{"formula": "In3Se4", "sg": "No. 166", "xc": "BEEF-vdW", "D(E) averaged from about 0.4 eV below to about 0.4 eV above EF [states/eV per atom]": 0.232}
{"formula": "Sc9Bi3C2N", "sg": "No. 164", "xc": "DFT-r2SCAN", "calculated band-gap energy [eV]": 0.00}
{"formula": "OsSi2", "sg": "No. 64", "xc": "PET-OMat-S (machine-learned potential)", "enthalpy of formation [eV atom⁻¹]": -0.43, "experiment": "formation enthalpy -24.6 kcal/mol (298 K)"}
{"formula": "NiNbO4", "sg": "No. 109", "case": "neutral Nb vacancy (VNb), 36-atom cell", "xc": "SOGGA11", "total spin magnetic moment of the cell [μB]": 6.984, "largest local magnetic moment (spin contribution) [μB]": 0.834}
{"formula": "SnSi2Ge6C", "sg": "No. 8", "xc": "DFT-HSE06", "calculated band-gap energy [eV]": 0.00}
{"formula": "TiPt2Cu", "sg": "No. 139", "xc": "DFT-r2SCAN", "D(E) averaged from about 0.4 eV below to about 0.4 eV above EF [states/eV per atom]": 0.397}
{"formula": "SrPdSi3(100) surface", "sg": "No. 107", "case": "10.7 Å film", "xc": "optPBE-vdW", "remark": "doubtful", "D(E) averaged from about 0.2 eV below to about 0.2 eV above EF [states/eV per atom]": 0.370}
{"formula": "Fe3As", "sg": "P63/mmc", "case": "(0001) surface, 4.2 Å film", "xc": "r2SCAN+rVV10", "calculated band-gap energy [eV]": 0.00}
{"formula": "WMoCrC3", "sg": "No. 156", "case": "neutral Mo vacancy (VMo), 24-atom cell", "xc": "DFT-HSE06", "remark": "doubtful: the average over energy may be far from the value at the Fermi level itself, and can even change the other way", "D(E) averaged from about 0.4 eV below to about 0.4 eV above EF [states/eV per atom]": 0.196}
{"formula": "Cs4MgAs2", "sg": "No. 166", "xc": "evGW0@r2SCAN", "calculated band-gap energy [eV]": 1.43}
{"formula": "Si", "sg": "No. 11", "case": "neutral He interstitial (He_i), 36-atom cell", "xc": "GW (G0W0 from PBE)", "calculated largest energy gap near the Fermi level [eV]": 1.239, "calculated HOMO-LUMO energy gap ΔEHL [eV]": 1.239, "experiment": "undoped Si (diamond structure, Fd-3m): band gap 1.12 eV"}
{"formula": "Au4C6Se5S", "sg": "No. 1", "xc": "SOGGA", "remark": "doubtful: it includes the strain energy of another functional's geometry", "enthalpy of formation [eV atom⁻¹]": 0.26}
{"formula": "Ag2Zn3Ga2(100) surface", "sg": "No. 12", "case": "4.3 Å film", "xc": "DFT-PBEsol", "WF [eV]": 4.37}
{"formula": "Li3LaAt6", "sg": "No. 5", "case": "neutral Li vacancy (VLi) (site 2 of 3), 30-atom cell, from the pure elements", "xc": "optPBE-vdW", "remark": "doubtful: it includes the strain energy of another functional's geometry", "formation energy E_f [eV]": 2.89}
{"formula": "IrZnIn2", "sg": "P63/mmc", "case": "(0001) surface, 8.6 Å film", "xc": "DFT-HSE06", "WF [eV]": 3.62}
{"formula": "Hf3Ti2S2Se8", "sg": "No. 12", "xc": "HSE06+D3(BJ)", "calculated largest energy gap near the Fermi level [eV]": 0.703, "calculated HOMO-LUMO energy gap ΔEHL [eV]": 0.703}
{"formula": "monoclinic AlNbO4", "case": "substitutional Re impurity at the Nb site (ReNb), 1 in 6", "xc": "DFT-HSE06", "lattice parameter along the a axis [Å]": 12.04, "cell parameter along the b axis [Å]": 3.779, "cell parameter along the c axis [Å]": 6.433, "⟨dNN⟩ (dopant site, 6-fold coordination) [Å]": 1.967, "relative change in mean atomic volume [%]": -0.260}
{"formula": "Mo3VS4Te4", "sg": "No. 44", "case": "neutral Te-on-Mo antisite (Te_Mo) (3-fold site), 24-atom cell", "xc": "r2SCAN+rVV10", "D(E) averaged from about 0.4 eV below to about 0.4 eV above EF [states/eV per atom]": 0.476}
{"formula": "Sc2ZrPd(110) surface", "sg": "No. 123", "case": "4.6 Å film", "xc": "r2SCAN+SOC", "D(E) averaged from about 0.2 eV below to about 0.2 eV above EF [states/eV per atom]": 1.196}
{"formula": "Pb2SnS3(010) surface", "sg": "No. 59", "case": "18.6 Å film", "xc": "HISS", "calculated lowest direct band-gap energy E_dir [eV]": 1.910}
{"formula": "V5Au(100) surface", "sg": "No. 65", "case": "6.5 Å film", "xc": "r2SCAN+SOC", "WF [eV]": 4.86}
{"formula": "In2Se", "sg": "C2/m", "case": "(110) surface, 7.8 Å film", "xc": "SOGGA", "remark": "doubtful: it includes the strain energy of another functional's geometry", "surface energy per unit area [J m-2]": 0.35}
{"formula": "NbO2", "sg": "P21/c", "case": "(001) surface, 7.6 Å film", "xc": "DFT (LDA)", "D(E) averaged from about 0.2 eV below to about 0.2 eV above EF [states/eV per atom]": 0.407}
{"formula": "CaAg2TeSe4(110) surface", "sg": "No. 74", "case": "11.3 Å film", "xc": "PET-OMAD-S (machine-learned potential)", "surface energy per unit area [J m-2]": 0.27}